Simulation summary

brucite MgH2O2 in P-3m1 by GW (G0W0 from PBE) => calculated direct band gap 7.466 eV
BaZn in Pm3̄m, cubic, on the lattice of BaCd by DFT (r2SCAN) => total EPC strength λ 0.630, electronic mean free path at room temperature 4.450 nm